Simulation summary

- Ba1 Ga4 La3 [Pmmm, #47]: r2SCAN+rVV10 shear modulus 23 GPa, E-modulus 56 GPa
- ordered Ge0.25Si0.75O2 [P-4, #81]: r2SCAN meta-GGA shear modulus 23 GPa, E-modulus 51 GPa
- Ga2 Mg1 N2 [P63/mmc, #194]: r2SCAN meta-GGA shear modulus 110 GPa, E-modulus 265 GPa
- Ta4Ni17Te4 [P4mm]: r2SCAN meta-GGA shear modulus 55 GPa, E-modulus 143 GPa
- Ga2 Ge2 N2 Na1 Th2 [P-3m1, #164]: r2SCAN+rVV10 shear modulus 43 GPa, E-modulus 105 GPa
- Be3 Te5 Zn2 [C2, #5]: r2SCAN meta-GGA shear modulus 34 GPa, E-modulus 86 GPa
- CsSc4SiTe4 [R-3m]: r2SCAN+rVV10 shear modulus 32 GPa, E-modulus 79 GPa
- C1 Si1 [Pbam, #55]: r2SCAN meta-GGA shear modulus 182 GPa, E-modulus 427 GPa; vs expt.: C1 Si1 (phase not stated): shear modulus = 186 GPa, Young's modulus = 450 GPa (approximate)
- La4 O16 Si1 V3 [P-4m2, #115]: r2SCAN+U shear modulus 32 GPa, E-modulus 89 GPa
- B2 NiBe, spin-unpolarized: r2SCAN meta-GGA shear modulus 70.8 GPa, E-modulus 190 GPa; vs expt.: NiBe (B2, Pm-3m): Young's modulus = 186 GPa
- K2NaSrCaY3Mn4O16 [P-1]: r2SCAN meta-GGA shear modulus 66 GPa, E-modulus 167 GPa
- Ge1 Mn2 O6 [Pbcn, #60]: r2SCAN meta-GGA shear modulus 150 GPa, E-modulus 375 GPa